formula; symmetry; system; theory; mean NN distance [Å]; mean Ti-site bond distance (CN = 3) [Å]
Hf3TiO2; C2/m; on the lattice of Hf3ZrO2; r2SCAN; 2.250; 2.248